* MnC6S (Amm2, no. 38): r2SCAN+rVV10 theoretical E_g (direct) 0.07 eV
* Rb2MoO4 (Fddd): HSE theoretical E_g (direct) 6.15 eV
* Lu2O2Te (I4/mmm, no. 139): HSE theoretical E_g (direct) 2.88 eV
* cesium mercury chloride CsHg5Cl11 (C2/m, no. 12): HSE theoretical E_g (direct) 4.18 eV
* potassium silver antimonide K3Ag3Sb2 (R-3m, no. 166): HSE theoretical E_g (direct) 1.79 eV, ρ_calc 4.43 g/cm^3
* Ca2HgGe (Fm-3m): HSE theoretical E_g (direct) 0.05 eV
* Si (P21/m, no. 11): r²SCAN theoretical E_g (direct) 1.09 eV [experiment: Si (phase not stated): smallest direct gap 3.4 eV (4.2 K, at Γ point)]
* BeMoO4 (I-4): r²SCAN theoretical E_g (direct) 4.61 eV
* cesium cobalt oxide Cs3Co2O5 (P212121, no. 19): r2SCAN+U theoretical E_g (direct) 1.75 eV
* lutetium gallium oxide Lu3GaO6 (Cmc21, no. 36): HSE theoretical E_g (direct) 5.21 eV, ρ_calc 9.09 g/cm^3
* lead tin fluoride PbSnF6 (R-3, no. 148): GGA-PBE theoretical E_g (direct) 5.12 eV
* Li2Si2O5 (C2221, no. 20): r²SCAN theoretical E_g (direct) 5.28 eV
* AgInGeS4 (I-4, no. 82): r2SCAN+rVV10 theoretical E_g (direct) 2.12 eV
* lanthanum bismuth fluoride LaBiF8 (Cccm, no. 66): HSE theoretical E_g (direct) 4.20 eV
* In3SbSeS2 (Pmm2, no. 25): HSE theoretical E_g (direct) 0.93 eV
* Mg2HgZnPo4 (I-42m): HSE theoretical E_g (direct) 0.61 eV
* MoSeS (R-3m, no. 166): r2SCAN+D4 theoretical E_g (direct) 1.05 eV
* beryllium zirconium nitride BeZrN2 (Pnma, no. 62): r²SCAN theoretical E_g (direct) 2.38 eV
* Li4NCl (R-3m, no. 166): r2SCANh theoretical E_g (direct) 3.15 eV, ρ_calc 1.73 g/cm^3, E_hull (compound itself excluded from the hull) -7 meV atom⁻¹
* thallium barium bromide TlBaBr3 (Pnma, no. 62): HSE theoretical E_g (direct) 4.76 eV
* Cs2CdGeI6 (Pm, no. 6): HSE theoretical E_g (direct) 2.05 eV
* lithium indium selenide LiInSe2 (Pna21, no. 33): HSE theoretical E_g (direct) 2.66 eV [experiment: band gap 2.85 eV]
* CsSbBr6 (R-3m, no. 166): HSE theoretical E_g (direct) 1.09 eV
* Ba2ScAlTe2Se3 (Cmc21, no. 36): HSE theoretical E_g (direct) 1.66 eV